First-principles data

According to r²SCAN, a neutral Ge vacancy in B20 RhGe (P213) (32-atom cell) has an average DOS within approximately ±0.4 eV of the Fermi level of 0.489 states/eV per atom.
At the r²SCAN level, the neutral titanium vacancy ($\mathrm{V_{Ti}}$) in tetragonal TiSb$_2$ (I4/mcm) (24 atoms per supercell) shows an average DOS within approximately ±0.4 eV of the Fermi level of 0.442 states/eV per atom.